DFT (PBEsol) run on ZrRh₃Zn₂ intermetallic [P3̄m1], Zr-site vanadium, 1-in-6 replacement finished: mean density of states in a window of roughly ±0.4 eV centred on E_F = 0.399 states/eV per atom
DFT-LDA run on KMoPO₅Cl [P4/nmm], (100) slab, film 6.4 angstroms in thickness finished: IP = 4.8 eV